DFT results

- neutral Mo atom interacting with a neutral Hf atom in vacuum, pair energy minus the sum of the isolated-atom energies, lowest state found: scalar-relativistic ωB97M-V (remark: not checked against measurements) energy relative to the separated atoms at R = 0.8 Å 592.8 eV, energy relative to the separated atoms at R = 0.9 Å 350.6 eV, energy relative to the separated atoms at R = 1 Å 209.0 eV
- hydroxylated m-HfO₂(1̄11) with 2.3 terminal and 2.3 bridging OH groups per nm², band of the antisymmetric deformation of CH3 bonded to C (2 modes per cell) at the reacting site after the step OH* + EtSH → SEt* + H2O, 1.3 nm² per periodic cell: r²SCAN+rVV10 (remark: not checked against measurements; the product may have lower forms) IR intensity per cell with the field normal to the surface 5.8 km/mol
- reaction MoO(PhMe)* → Mo(PhMe)* + O* on Mo(110): r²SCAN+rVV10//rev-vdW-DF2 (remark: this method puts whole depositions too far uphill) Δ_rE for separately adsorbed species -0.12 eV
- tetragonal Ni₂YGe₂ (I4/mmm): r²SCAN + spin-orbit coupling (remark: not checked against measurements) (ρ₀λ)_a, constant mean free path 12.4 ×10⁻¹⁶ Ω m², ρ₀λ product along c (constant mean free path approximation) 9.49 ×10⁻¹⁶ Ω m², (ρ₀λ)_avg, average over transport directions, constant mean free path 11.2 ×10⁻¹⁶ Ω m²
- gas-phase reaction Ru(acac)2(cod) → Ru(acac)2 + cod, acac: acetylacetonato, cod: 1,5-cyclooctadiene: a collision-limit estimate on ωB97M-V//PBE0-D3(BJ) (remark: not checked against measurements) upper-limit estimate of log10(k_∞ / s⁻¹) at T = 200 °C -2.8, upper-limit estimate of log10(k_∞ / s⁻¹) at T = 300 °C 1.5, upper-limit estimate of log10(k_∞ / s⁻¹) at T = 400 °C 4.5
- amorphous In-Ga-Zn oxide (In:Ga:Zn = 1:1:2), Ga atom (bonded to 5 O; 2.50 Å from the defect) at an O vacancy (charge 0; the missing O was bonded to 1 In, 1 Ga and 2 Zn; nearest metals Zn at 1.6 Å, In at 1.9 Å, Zn at 2.3 Å, Ga at 2.5 Å and Zn at 3.2 Å): HSE06 on r²SCAN geometries (remark: such values missed their lab check; a learned potential made the glass; it may ionize in a larger cell; includes a lasting rearrangement of the glass) ⁷¹Ga quadrupolar coupling constant C_Q 25.8 MHz
- bare NiAl (110) substrate, C atom (bonded to O and Co; one of 2 alike) of intact adsorbed Co(CO)3(NO), adsorbed at an areal density of 1.08/nm²: r²SCAN ΔSCF on r²SCAN+rVV10 geometries (remark: its lab check passed, but had no case like this) C 1s binding energy (referenced to the Fermi level, calibrated to one measured line) 286.37 eV
- wurtzite-phase Al₀.₆₇Sc₀.₃₃N in which 2.08% of the anions are replaced by carbon and 2.08% by oxygen, fully relaxed, single Al₃₂Sc₁₆CN₄₆O SQS: r²SCAN+rVV10 average Z*_Born(O) for directions perpendicular to c -2.36 e, mean Z*_33 of O (3 ∥ c) -2.45 e, average Z*_Born(C) for directions perpendicular to c -2.55 e, mean Z*_33 of C (3 ∥ c) -3.53 e
- Si₄O₅N₂/Si(001), Si dangling bond (backed by three Si, a model of the Pb1 centre) near the interface, 1.0 Å into the Si from interface 2, total charge 0, reaction: among the atoms of Si-F + H2O, a step that breaks Si-F and Si-O and forms Si-O and Si-F: DFT (r2SCAN) (remark: one path at one site in one model; a more direct path may be much lower; not checked against measurements) energy barrier from the initial state to the transition state 2.46 eV, E_a,rev 1.64 eV
- F interstitial in low-density amorphous InGaZnO₄ (5.24 g/cm³), defect charge -1, fluoride anion with Ga–F and In–F bonds of 2.00 and 2.13 Å, respectively: DFT (r2SCAN) (remark: a learned potential made the glass) highest harmonic vibrational frequency of the defect atoms (host fixed) 401 cm^-1, Bader effective charge of that F -0.77 e
- a single Ge adatom on bare Ge(100), with buckled dimers (p(2×2)): transition-state theory on rev-vdW-DF2 (remark: the same calculation in r2SCAN+rVV10 missed its lab check on barriers; the prefactor is assumed, and may be tenfold off) k_hop,2 per path, second-easiest direction (T = 25 °C) 0.12 s⁻¹, k_hop,2 per path, second-easiest direction (T = 100 °C) 87 s⁻¹, k_hop,2 per path, second-easiest direction (T = 250 °C) 170000 s⁻¹, k_hop,2 per path, second-easiest direction (T = 400 °C) 1.2e+07 s⁻¹
- hydrogen interstitial (H_i) in a-In-Ga-Zn-O with In:Ga:Zn = 3:1:1, averaged across samples, E_F at the CBM, relative to half the H₂ energy: hybrid DFT (HSE06) (remark: a learned potential made the glass; not checked against measurements) defect formation energy at the lowest-energy site, q = +1 -1.34 eV, formation energy of the charge -1 defect at its most stable site, with only hydrides counted in the -1 state 0.97 eV
- a-InGaZnO (In:Ga:Zn = 1:3:6), Zn atom (neighbours O at 1.98, 1.98, 1.99 and 2.06 Å; nearest metal Zn at 2.86 Å; 1.88 Å from the defect) at an O vacancy (charge +1; the missing O was bonded to 2 Ga and 2 Zn; nearest metals Ga at 1.8 Å, Zn at 1.9 Å, Ga at 2.4 Å, Zn at 2.4 Å and Ga at 3.5 Å): DFT (r2SCAN) (remark: a learned potential made the glass; this form is never the stable one in HSE06) integrated s spin density within the atom's PAW sphere 0.002 electrons, α minus β p-electron population in the atom's PAW sphere 0.004 electrons, spin-up minus spin-down d occupation in the atom's PAW sphere 0.008 electrons
- Ga-doped polar orthorhombic Hf₀.₅Zr₀.₅O₂ (Pca2₁) with Ga on 6.25% of cation sites and charge-compensating vacancies on 1.56% of O sites, ε = 0% (biaxial), (001) film, Hf₁₅Zr₁₅Ga₂O₆₃ SQS supercell, uniform P reversal, spacer and polar layers trading places: r²SCAN+rVV10 average anion displacement relative to the cations 0.488 angstrom, average dynamical charge per anion along the switching path -1.96 e
- Mo₃Si thermal ALD with alternating MoCl₅ and SiH₂I₂ pulses, MoCl₅ first, on Si-terminated Mo₃Si(110), doses: 10 Pa for 2 s then 100 Pa for 10 s, with 5 s purges: a mean-field microkinetic model on RPBE//rev-vdW-DF2 (worse than guessing on published processes) (remark: this model missed its lab check; some by-products' volatility is assumed; etching; that may be false, as this functional puts deposition too far uphill; the amount may depend on the film's assumed reach) net Mo growth per cycle at 200 °C -1.1 atoms/nm², net Si growth per cycle at 200 °C -0.14 atoms/nm², net Mo growth per cycle at 300 °C -11 atoms/nm², net Si growth per cycle at 300 °C -3.8 atoms/nm², net Mo growth per cycle at 400 °C -11 atoms/nm², net Si growth per cycle at 400 °C -3.8 atoms/nm²
- SiO₂ (amorphous), reaction Si-O + HF → Si-F + H-O of one molecule with one Si-O bond, product structure from scission of a representative 1.63 Å bond in a 126° Si–O–Si bridge, target Si originally bound to 4 O, departing O to 2 Si: r²SCAN+rVV10 (remark: a learned potential made the glass) atoms-in-molecules (AIM) charge on the Si undergoing attack 3.27 e, Bader charge of the leaving oxygen -1.47 e, Bader effective charge of the F atom originating from the molecule -0.86 e, Bader effective charge of the H atom that undergoes transfer 0.68 e
- cubic C (Fd3̄m), sheared along [001] on (110), cell otherwise free to relax: DFT (r2SCAN) relative volume change at 1.4% shear strain 0.0 %, relative volume change at 3.5% shear strain 0.1 %, relative volume change at 7% shear strain 0.5 %, relative volume change at 10.5% shear strain 1.0 %, relative volume change at 14% shear strain 1.9 %, relative volume change at 17.5% shear strain 3.4 %
- isolated slab with 6 metal-atom layers built from bulk ferroelectric Pca21 Hf₀.₅Zr₀.₅O₂ in the (100) orientation, polarization along the c axis, alternating Hf/Zr layers, coverage of 2 HCl per 26 Å² on each surface: one-shot HSE06 on r²SCAN+rVV10 orbitals and geometries (remark: not checked against measurements; sensitive to the arrangement of H) IP − IP_bare (each from the bulk valence band edge and averaged over both faces) 0.92 eV
- a-InGaZnO (In:Ga:Zn = 1:2:1), O atom (neighbours Zn at 1.92 Å (which has 4 O), In at 2.05 Å (5 O), In at 2.09 Å (5 O); 3.07 Å from the defect) at an O vacancy (charge +1; the missing O was bonded to 2 In, 1 Ga and 1 Zn; nearest metals Zn at 2.1 Å, In at 2.2 Å, In at 2.3 Å, Ga at 2.5 Å and In at 3.3 Å): DFT (r2SCAN) (remark: a learned potential made the glass; this form is never the stable one in HSE06) integrated s spin density within the atom's PAW sphere 0.004 electrons, α minus β p-electron population in the atom's PAW sphere 0.036 electrons
- the aqueous cleavage of the Ga-P bond of Ga(OH)2(H2O)-PH2 (a cluster model of GaP) by water, 6 further explicit waters, in pure water, hydrolysis: LC-ωPBE-D3(BJ)/SMD//B3LYP-D4 (remark: this method missed its lab check; in ωB97M-V/SMD it lies below a neighboring minimum, so is no barrier from that side; includes the metal's uptake of water; the metal may hold too few waters) Gibbs free energy of TS2 (Ga–P bond cleavage) relative to the separated reactants at 25 °C 1.3 kJ mol⁻¹
- wurtzite MgO with 6 Be for Mg in 16 formula units, most stable arrangement identified, cell fully relaxed at 0 GPa: r²SCAN+rVV10 (remark: not checked against measurements; the rock-salt cell is probably only metastable; the rock-salt cell is far from its ideal form; the wurtzite cell's phonons weren't tested) energy relative to the rock-salt phase -75.0 meV per formula unit
- the reaction O2* → 2 O* on Mo/Si-terminated tetragonal MoSi2(110): rev-vdW-DF2 (remark: it probably has a faster way to split; the saddle is mainly another motion than the bond's breaking) O–O distance at the transition state (breaking bond) 1.50 angstrom, magnitude of the TS imaginary frequency with the slab atoms held fixed 135 cm^-1, Bader charge on the adsorbate in the transition state (net) -1.35 e, ZPE correction to the forward barrier -0.02 eV
- reaction CHClBr(g) → CHBr(g) + Cl(g): ωB97M-V//ωB97X-D3(BJ) (remark: not checked against measurements; a ground state's spin is unsure) D_0 3.65 eV
- bare RuAl (110) substrate, Cl atom (bonded to Mo) of intact adsorbed MoOCl4, adsorbed at an areal density of 1.00/nm²: r²SCAN ΔSCF on r²SCAN+rVV10 geometries (remark: not checked against measurements; at best metastable, as a reacted form is lower; a charge-transfer final state, so the main line may lie higher) BE(Cl 2p3/2) + Φ(adsorbate-free surface) − BE(Cl 2p3/2, Cl bonded to Mo in MoOCl₄ gas) -3.36 eV, final-state contribution to the Cl 2p3/2 core-level shift relative to Cl bonded to Mo in gas-phase MoOCl₄, with the work function of the adsorbate-free surface added -2.00 eV